At the HSE06 on r²SCAN geometries level, an O atom (bonded to 2 In and 2 Ga; 2.11 Å from the defect) at an O vacancy holding two H (charge 0; as two H on metals; the missing O was bonded to 3 Ga; nearest metals Ga at 1.6 Å, Ga at 2.1 Å, Ga at 2.8 Å, Ga at 2.9 Å and Zn at 3.3 Å) in melt-quenched amorphous InGaZnO4 (quench rate 3 K/ps) (remark: such values missed their lab check; a learned potential made the glass; includes a lasting rearrangement of the glass) shows a quadrupole coupling C_Q of ¹⁷O of -2.23 MHz.